DFT results

rhombohedral Sn2Pd4MgLi in #166
functional: DFT-r2SCAN
hyperbolic spectral bandwidth Δ(ħω): 0.00 eV
interband ε_2 averaged over 800–2500 nm: 4.8

hexagonal In3PtPd2Y3 in #189
functional: DFT-r2SCAN
average Y Bader charge: 1.69 e
average Pd Bader charge: -1.58 e
average Pt Bader charge: -1.60 e
average In Bader charge: -0.11 e

NaCl-type NpTe
functional: r²SCAN+rVV10
abs. cross section per particle volume (small sphere in water, 400–700 nm): 25 μm²/μm³
abs. cross section per particle volume (small sphere in water, 700–1350 nm): 8.6 μm²/μm³

monoclinic Bi2Ga2In3 in #12
functional: r²SCAN+rVV10
indium 5s occupation number per atom: 1.4
occupied In 5s band center relative to the Fermi level: -4.71 eV
indium 5p occupation number per atom: 1.5
gallium 4s occupation number per atom: 1.2
occupied Ga 4s band center relative to the Fermi level: -6.14 eV
gallium 4p occupation number per atom: 2.0

NiIrSn2 in P-3m1
functional: DFT-r2SCAN
remark: metallic, and in good metals electrons carry most of the heat
ratio of bulk modulus to shear modulus: 2.53
longitudinal sound velocity: 4.39 km s⁻¹
shear-wave speed c_s: 2.24 km s⁻¹
average sound speed v_avg: 2.51 km s⁻¹
characteristic Debye temperature Θ: 283 K
amorphous limit of the lattice thermal conductivity: 0.71 W m⁻¹ K⁻¹

monoclinic CuTlNaCl6 in #5
functional: r²SCAN+U+rVV10
Cu–Cl nearest-neighbor distance: 2.31 Å
Tl–Cl nearest-neighbor distance: 2.51 Å
Na–Cl nearest-neighbor distance: 2.76 Å

K2LiBO3 in C2
functional: DFT-r2SCAN
ratio of bulk modulus to shear modulus: 2.43
longitudinal sound velocity: 5.49 km s⁻¹
shear-wave speed c_s: 2.83 km s⁻¹
average sound speed v_avg: 3.16 km s⁻¹
characteristic Debye temperature Θ: 396 K
amorphous limit of the lattice thermal conductivity: 1.1 W m⁻¹ K⁻¹

Sn4OS3 in Pmn21
functional: r²SCAN+rVV10
m_h* along c: 0.28 m_0
hole effective mass along the b axis: 0.59 m_0
hole mass along the a-axis: 1.6 m_0

orthorhombic Zn2Pd3Sc in #65
functional: DFT-r2SCAN
elastic constant C44: 74.5 GPa
elastic constant C55: 42.5 GPa
elastic constant C66: 77.8 GPa

monoclinic CuLi2O2F in #12
functional: r²SCAN+SOC
magnitude of the valence-band spin splitting: 0.00 meV
VB spin-splitting coefficient α: 0.00 eV Å
conduction-band spin splitting: 0.00 meV
spin-splitting coefficient α_CB: 0.00 eV Å

Nb6GaSb in Pm-3
functional: DFT-r2SCAN
local magnetic moment on Nb: 0.09 μ_B

monoclinic CrMnTe4 in #10
functional: r²SCAN+rVV10
ΔE_f: -0.41 eV per atom

triclinic Mg3Te4O11 in #2
functional: DFT-r2SCAN
Te–O nearest-neighbor distance: 1.87 Å
Mg–O nearest-neighbor distance: 1.97 Å

triclinic AsOF3 in #1
functional: r²SCAN+SOC
magnitude of the valence-band spin splitting: 0.00 meV
conduction-band spin splitting: 0.00 meV

tetragonal AlAu4Mg3Sr2 in #115
functional: DFT-r2SCAN
gold 5d occupation number per atom: 9.8
occupied Au 5d band center relative to the Fermi level: -5.01 eV
aluminum 3p occupation number per atom: 3.0
occupied Al 3p band center relative to the Fermi level: -2.57 eV

tetragonal IrLaC in #131
functional: DFT-r2SCAN
remark: metallic, and in good metals electrons carry most of the heat
ratio of bulk modulus to shear modulus: 3.01
longitudinal sound velocity: 4.56 km s⁻¹
shear-wave speed c_s: 2.19 km s⁻¹
average sound speed v_avg: 2.46 km s⁻¹
characteristic Debye temperature Θ: 274 K
amorphous limit of the lattice thermal conductivity: 0.69 W m⁻¹ K⁻¹

monoclinic LaCO in #12
functional: r²SCAN+SOC
magnitude of the valence-band spin splitting: 0.00 meV
VB spin-splitting coefficient α: 0.00 eV Å
conduction-band spin splitting: 0.00 meV
spin-splitting coefficient α_CB: 0.00 eV Å

monoclinic Ce2CaBr6 in #12
functional: DFT-HSE06
theoretical band gap: 0.82 eV

Ir3S4 in C2/m
functional: DFT-r2SCAN
Ir–S nearest-neighbor distance: 2.26 Å

trigonal Zn2Pd2CaSr in #164
functional: DFT-r2SCAN
g(E_F): 0.37 per eV per atom

Ta4Ru5Zn in P4/mmm
functional: DFT-r2SCAN
average volume per atom: 15.3 Å³/atom

orthorhombic CoMgSi3 in #65
functional: DFT-r2SCAN
Bader volume averaged over Mg sites: 6.0 Å³
Bader volume averaged over Co sites: 16.7 Å³
Bader volume averaged over Si sites: 17.7 Å³

C10H10N2NaO4ReS2 in P-1
functional: r²SCAN+rVV10 shifted to the HSE06 gap
direct-transition absorption onset at α = 1 × 10⁴ cm⁻¹: 3.72 eV
theoretical onset energy in excess of the band gap E_g: 0.06 eV
direct-transition absorption onset at α = 10 × 10⁴ cm⁻¹: 4.36 eV
direct absorption coefficient at 589 nm: 0.00 per μm
η_max of an ideal 0.5 μm thick solar cell (direct transitions only): 0.5 %

monoclinic Cu3Mo4Sc2C3 in #15
functional: DFT-r2SCAN
theoretical band gap: 0.00 eV

tetragonal IrGdBN in #129
functional: DFT-r2SCAN
Fermi-level density of states g(E_F) in the presence of SOC: 0.14 per eV per atom

Ta2GeB in P63/mmc
functional: DFT-r2SCAN
plasma energy ħω_p: 4.71 eV
RMS Fermi velocity: 5.37 ×10⁵ m/s
ρ_0 × λ: 13.2 ×10⁻¹⁶ Ω m²
lowest plasma frequency ω_p: 3.75 eV
plasma frequency along the direction where it is highest: 6.20 eV
ρλ product along the best axis: 8.29 ×10⁻¹⁶ Ω m²

double perovskite NbAlCa2O6
functional: DFT-r2SCAN
abs(C_Q) for Al: 0.538 MHz
position of the highest-frequency peak in the aluminum NQR spectrum: 0.151 MHz
principal EFG component V_zz at the Nb site: -0.95 ×10²¹ V/m²
niobium electric field gradient (EFG) asymmetry parameter: 0.88
abs(C_Q) for Nb: 7.32 MHz
position of the highest-frequency peak in the niobium NQR spectrum: 1.14 MHz

monoclinic TaAm2LuO6 in #14
functional: DFT-r2SCAN
Ta–O nearest-neighbor distance: 2.01 Å
Lu–O nearest-neighbor distance: 2.20 Å
Am–O nearest-neighbor distance: 2.47 Å

monoclinic BeGdKF6 in #11
functional: DFT-HSE06
theoretical E_g (direct): 9.73 eV

tetragonal Ni14FeP in #123
functional: DFT-r2SCAN
plasma energy ħω_p: 3.97 eV
RMS Fermi velocity: 2.37 ×10⁵ m/s
ρ_0 × λ: 10.4 ×10⁻¹⁶ Ω m²
lowest plasma frequency ω_p: 3.97 eV
plasma frequency along the direction where it is highest: 3.98 eV
ρλ product along the best axis: 10.1 ×10⁻¹⁶ Ω m²

orthorhombic BiCdCa2P in #36
functional: r²SCAN shifted to the HSE06 gap+SOC
n (E ∥ a, λ = 589 nm): 3.80
n_b(589 nm): 4.21
RI at 589 nm (along c): 4.23

hexagonal Au2Pd3La in #191
functional: DFT-r2SCAN
abs(C_Q) for Pd: 144 MHz
position of the highest-frequency peak in the palladium NQR spectrum: 39.2 MHz